DFT results

PBEsol run on IrGa2O6 in Pnnm, No. 58, (010) surface plane, film thickness 10.3 Å finished: near-Fermi-level density of states (DOS, window half-width ≈ 0.2 eV) = 0.546 states/eV per atom
PBEsol run on ScV2 in I4/mmm, No. 139, (110) surface plane, film thickness 4.5 Å finished: near-Fermi-level density of states (DOS, window half-width ≈ 0.2 eV) = 1.652 states/eV per atom
PBEsol run on ordered Zr0.25Ti0.75N in I4/mmm, No. 139, (100) surface plane, film thickness 10.8 Å finished: near-Fermi-level density of states (DOS, window half-width ≈ 0.2 eV) = 0.412 states/eV per atom
vdW-DF-cx run on Y4ScSe4 in I4/m, No. 87, (110) surface plane, film thickness 12.3 Å finished: near-Fermi-level density of states (DOS, window half-width ≈ 0.2 eV) = 0.870 states/eV per atom
HSE06 run on MgScHf, (100)-oriented slab, ≈8-Å-thick layer finished: near-Fermi-level density of states (DOS, window half-width ≈ 0.2 eV) = 0.795 states/eV per atom
HSE06 run on WPd2Ag in P4/mmm, No. 123 finished: near-Fermi-level density of states (DOS, window half-width ≈ 0.2 eV) = 0.392 states/eV per atom, average Fermi velocity = 7.269 10⁵ m/s
HISS run on Ag9Cu in P4/m, No. 83, (110) surface plane, film thickness 4.5 Å (remark: doubtful: the k-mesh, or the interpolation on it, may be too coarse) finished: near-Fermi-level density of states (DOS, window half-width ≈ 0.2 eV) = 0.197 states/eV per atom
HISS run on ScZrPSe in R3m, No. 160, (11-20) surface plane, film thickness 7.3 Å finished: near-Fermi-level density of states (DOS, window half-width ≈ 0.2 eV) = 0.381 states/eV per atom